Calculated properties

Task: estimate the HSE06 hybrid DFT result for an O vacancy holding one H in amorphous In-Ga-Zn oxide (In:Ga:Zn = 10:1:1) (mean over sites, Fermi level at the conduction band minimum, against ½O2 and ½H2) (remark: a learned potential made the glass; not checked against measurements).
Answer: defect formation energy, q = +1 2.70 eV